Simulation summary

crystal, case, theory, remark, result
AlAs, "v_As-Hᵢ complex, charge -1, Cs symmetry, local vibrational mode: the 3rd highest of 5, a bend or wag of H across its bonds to Al and Al", PBEsol at r2SCAN's lattice, -, vibrational wavenumber in the harmonic approximation using a cell with 64 sites and a single k point 446 cm-1
fluorine interstitial (F_i) in amorphous Ga-Zn oxide with Ga:Zn = 5:1, mean over sites, HISS + transition-state theory with r2SCAN prefactors, a learned potential made the glass; not checked against measurements; a lower hop is often missed; one hop doesn't show how mobile it is, "log10 of the lowest-barrier hop rate per second, charge -1, F moving to another site, at 100 °C 1.0; log10 of the lowest-barrier hop rate per second, charge -1, F moving to another site, at 250 °C 4.4; log10 of the lowest-barrier hop rate per second, charge -1, F moving to another site, at 400 °C 6.2"